Computed values

| compound | space group | system | theory | remark | result |
|---|---|---|---|---|---|
| 4H-SiC | - | O(i) migration, path: the lowest for long-range travel within one plane, charge 0 | DFT (r2SCAN) | a rival form or path lies close; not checked against measurements | migration barrier at a hydrostatic volume change of -1.5% 2.891 eV; migration barrier at a hydrostatic volume change of +1.5% 2.867 eV; migration barrier at -2% biaxial strain in the (001) plane 3.542 eV; migration barrier at +2% biaxial strain in the (001) plane 2.286 eV; migration barrier at -1% strain under uniaxial stress along [100] in the most favourable orientation 3.022 eV; migration barrier at +1% strain under uniaxial stress along [100] in the most favourable orientation 2.746 eV |
| Si(100)-(2×1) passivated with one Br per dimer atom (two per dimer) | - | etch step (*Si)SiBr3 → *SiBr + SiBr2(g) (SiBr2 leaving; once the site has reacted with 2 HBr), 1.18 nm² cell | r²SCAN+rVV10 | includes the strain of a crowded layer | zero-point correction to the activation barrier -0.04 eV; zero-point correction to the reaction energy (to the separated products) -0.05 eV |
| amorphous SiO2 with a methylated surface, used as a model of SiOCH, having 2.8 Si-CH3 and 1.4 OH per square nanometer | - | MoOCl4 adsorbed, 1.45 nm² cell | HSE06-D3(BJ)//r²SCAN+rVV10 | not checked against measurements; one patch of a glass that a learned potential made; the slab may have a lower form | molecular adsorption energy (negative if bound) -0.90 eV |
| amorphous InGaZnO4 | - | Zn atom (bonded to 4 O; 3.93 Å from the defect) at interstitial H (charge -1; as H on metal; nearest metals Zn at 1.8 Å, In at 1.8 Å, In at 2.6 Å, In at 3.2 Å and Ga at 3.3 Å) | LAK on r²SCAN geometries | such values missed their lab check; a learned potential made the glass; usually not the lowest form at this charge; includes a lasting rearrangement of the glass | quadrupole coupling C_Q of ⁶⁷Zn -14.3 MHz |
| clean W(110) surface | - | reaction [C4H10O3P]H* + Mo(NtBu)2(NMe2)2 → [C4H10O3P]Mo(NtBu)2(NMe2)* + HNMe2 (Mo(NtBu)2(NMe2)2 = bis(tert-butylimido)bis(dimethylamido)molybdenum) at a full inhibitor layer of butylphosphonic acid (bound by BuPO3H2 → PC4H10O3* + ½ H2; 5.4 per nm²), less one molecule per cell,, 1.48 nm² cell, gas at 10 Pa | transition-state theory on rev-vdW-DF2//r²SCAN+rVV10 | not checked against measurements; a product has no bond to the surface, and might desorb; from a constrained structure, not a true saddle; other bonds change too; the reference layer relaxed to a lower form; the top may be a constrained point on the way into the layer; with estimated vibrations | log10 of the net rate per site in s⁻¹, ignoring competing reactions (150 °C) -12.0; log10 of the net rate per site in s⁻¹, ignoring competing reactions (250 °C) -10.9; log10 of the net rate per site in s⁻¹, ignoring competing reactions (350 °C) -10.2 |
| gaseous AlC7H19N2, the monomer of Al2(C7H17N2)2H4 (C7H17N2 has SMILES CN(C)CC(C)(C)C[NH-]) | - | from the crystal with space group P21/c, 2 formula units per primitive cell, hypothetical packing copied from the Ga analogue | rev-vdW-DF2 | - | dipole moment 4.51 D |
| gaseous MnO | - | name: manganese monoxide | binary-encounter-Bethe (BEB) theory on Hartree-Fock orbitals with an ωB97M-V threshold | not checked against measurements; its ionization threshold is unsure; Hartree-Fock's electronic state may differ from DFT's | peak total electron-impact ionization cross section 4.62 Å²; electron energy at the peak of the ionization cross section 87 eV |
| (223) symmetrical tilt boundary (Σ = 17, [1-10] axis) in f.c.c. Cu | - | - | PBEsol + Landauer transport | the same calculation in r2SCAN missed its lab check | specific resistance 0.138 fΩ m²; mean electron reflection probability 13.3 %; Landauer conductance per area 0.9682 ×10¹⁵ S/m² |
| the gas-phase dissociative electron attachment e⁻ + GeH2Cl2 → GeH2Cl + Cl⁻ | - | - | PBE0-D3(BJ)//ωB97X-D3(BJ) | not checked against measurements | thermochemical threshold energy at 0 K 0.52 eV |
| AlHBr2* on Al-terminated Al3Ta(110) | - | - | rev-vdW-DF2 | - | shortest bond from adsorbate Al to surface Al 2.62 Å; shortest bond from adsorbate Al to surface Ta 2.69 Å; shortest bond from adsorbate Br to surface Al 2.75 Å; shortest bond from adsorbate H to surface Al 1.76 Å; Al-Br bond length within the adsorbate 2.42 Å; Al-H bond length within the adsorbate 1.77 Å |
| Zr2Si | I4/mcm | - | PBEsol + defect scattering theory | not checked against measurements; this defect holds the excess only below a site fraction of about 2e-09 at 400 °C | residual resistivity per at.% of excess Zr (dilute limit, with Si vacancy as the compensating defect) 20.0 μΩ cm |
| wet-chemical oxidation of the Si-H bond in SiF3-H with aqueous PAA (peracetic acid) | - | 3 further explicit waters, etchant at 1 mol/L, multistep oxidation | LC-ωPBE-D3(BJ)/SMD//B3LYP-D4 | this method missed its lab check; the change with temperature is unreliable; B3LYP-D4 and ωB97M-V disagree, so the saddle may be misplaced | log10 of the Eyring rate per bond in s⁻¹ (80 °C, 1 mol/L of etchant) -2.2 |